DFT results

Pd₂Ni₄ZnCd₅ (#139), at a pressure of 6 GPa
functional: r²SCAN
remark: without LO-TO splitting
highest Γ-point phonon frequency: 251 cm-1